First-principles data

Within r²SCAN, Cl_i in a melt-quenched a-InGaZnO<sub>4</sub> model, dT/dt = -3 K/ps during the quench (E<sub>F</sub> = E<sub>CBM</sub>, with respect to ½Cl<sub>2</sub>, site geometry at charge -1: chloride ion, d(Cl–In) = 2.64 Å, d(Cl–Ga) = 2.65 Å) (remark: a learned potential made the glass; not checked against measurements; one site in one model) is found to have a formation energy (charge -1) of -1.02 eV. CCHCHCH(O)CC adsorbed on Mo(321) was studied in rev-vdW-DF2 (remark: this method missed its lab check), where its formation energy (against CH4(g), H2O(g) and H2(g)) equals 4.44 eV. the C(C)CCHC(CC)CHCH ring adsorbed on Ru(0001) was studied in rev-vdW-DF2 (remark: this method missed its lab check), where its formation energy (against CH4(g) and H2(g)) equals 9.96 eV.